Calculated properties

## tetragonal Co₆MoNb [#123]
PBE results
mean atomic volume: 11.8 Å³ per atom

## orthorhombic PtTiSi [#62]
PBEsol results
mean atomic volume: 14.5 Å³ per atom

## tetragonal Co₂LuKF₈ [#97]
PBE+U results
mean atomic volume: 14.2 Å³ per atom

## tetragonal GaHg₂Ni₃ [#123]
PBE results
mean atomic volume: 14.7 Å³ per atom